First-principles data

PET-MAD-S 1.6 (machine-learned potential) predicts that Ca2Sn2GeP (P4mm, tetragonal) (remark: without LO-TO splitting) has a highest optical phonon frequency at Γ of 334 1/cm.
HSE06 predicts that CaPtSiGe2 (I4mm, tetragonal) (+2.4% biaxial strain parallel to (110), zero out-of-plane strain) (remark: without LO-TO splitting) has a highest optical phonon frequency at Γ of 336 1/cm.